Calculated properties

## Mg3NiO4 (space group Pm-3m)
HSE06 with independent particles results
Abbe number from the HSE06 band structure: 42.8
HSE06 high-frequency dielectric constant in the independent-particle approximation: 3.25
linear absorption coefficient at a wavelength of 248 nm from HSE06 hybrid-functional bands: 0 per μm

## double perovskite La2MgTiO6
HSE06 with independent particles results
Abbe number from the HSE06 band structure: 35.3
HSE06 high-frequency dielectric constant in the independent-particle approximation: 4.28
linear absorption coefficient at a wavelength of 193 nm from HSE06 hybrid-functional bands: 45.88 per μm